Calculated properties

molybdenite (molybdenum disulfide) (space group P6_3/mmc, No. 194), complex of substitutional F on the S site and substitutional O on the S site (FS–OS), 2H polytype, at the measured lattice, charge -1 | r2SCAN meta-GGA | QTAIM charge of a single Mo atom 3.7 Å away from the defect centre 1.25 e | average net Bader charge of 2 sulfur atoms at a distance of 3.8 Å from the defect centre -0.65 e | average net Bader charge of 2 molybdenum atoms at a distance of 5.0 Å from the defect centre 1.24 e